Computed values

## Be (beryllium) in P6_3/mmc, #194
r²SCAN results
Drude plasma frequency: 5.95 eV
RMS Fermi velocity: 13.8 ×10⁵ m/s
figure of merit ρ0λ: 19.6 ×10⁻¹⁶ Ω m²
minimum unscreened plasma frequency: 4.98 eV
largest principal value of ωp: 6.37 eV
ρλ product along the best axis: 17.6 ×10⁻¹⁶ Ω m²

## AuCa2Sr in Pnma, #62
r²SCAN results
Drude plasma frequency: 2.19 eV
RMS Fermi velocity: 2.83 ×10⁵ m/s
figure of merit ρ0λ: 32.2 ×10⁻¹⁶ Ω m²
minimum unscreened plasma frequency: 2.07 eV
largest principal value of ωp: 2.29 eV
ρλ product along the best axis: 31.4 ×10⁻¹⁶ Ω m²

## Zr12RhIn3 in P4/mmm
r²SCAN results
Drude plasma frequency: 2.51 eV
RMS Fermi velocity: 2.31 ×10⁵ m/s
figure of merit ρ0λ: 19.7 ×10⁻¹⁶ Ω m²
minimum unscreened plasma frequency: 1.93 eV
largest principal value of ωp: 2.76 eV
ρλ product along the best axis: 16.4 ×10⁻¹⁶ Ω m²

## CNb2Se in P6_3/mmc, #194
r²SCAN results
Drude plasma frequency: 4.14 eV
RMS Fermi velocity: 4.73 ×10⁵ m/s
figure of merit ρ0λ: 15.1 ×10⁻¹⁶ Ω m²
minimum unscreened plasma frequency: 2.57 eV
largest principal value of ωp: 4.73 eV
ρλ product along the best axis: 11.7 ×10⁻¹⁶ Ω m²

## MoFeGa in P-62m
r²SCAN results
Drude plasma frequency: 1.92 eV
RMS Fermi velocity: 2.06 ×10⁵ m/s
figure of merit ρ0λ: 29.5 ×10⁻¹⁶ Ω m²
minimum unscreened plasma frequency: 1.84 eV
largest principal value of ωp: 2.06 eV
ρλ product along the best axis: 24.3 ×10⁻¹⁶ Ω m²

## Pd2VSe6 in C2/m
r2SCAN+rVV10 results
Drude plasma frequency: 2.59 eV
RMS Fermi velocity: 3.74 ×10⁵ m/s
figure of merit ρ0λ: 31.3 ×10⁻¹⁶ Ω m²
minimum unscreened plasma frequency: 2.10 eV
largest principal value of ωp: 2.88 eV
ρλ product along the best axis: 26.3 ×10⁻¹⁶ Ω m²

## Ag2BeSnTe4 in I-42m, #121
r2SCAN+rVV10 results
Drude plasma frequency: 0.60 eV
RMS Fermi velocity: 2.77 ×10⁵ m/s
figure of merit ρ0λ: 406 ×10⁻¹⁶ Ω m²
minimum unscreened plasma frequency: 0.47 eV
largest principal value of ωp: 0.65 eV
ρλ product along the best axis: 365 ×10⁻¹⁶ Ω m²

## La4NSSe2 in P2/m, #10
r2SCAN+rVV10 results
Drude plasma frequency: 2.85 eV
RMS Fermi velocity: 4.17 ×10⁵ m/s
figure of merit ρ0λ: 27.5 ×10⁻¹⁶ Ω m²
minimum unscreened plasma frequency: 2.39 eV
largest principal value of ωp: 3.16 eV
ρλ product along the best axis: 23.3 ×10⁻¹⁶ Ω m²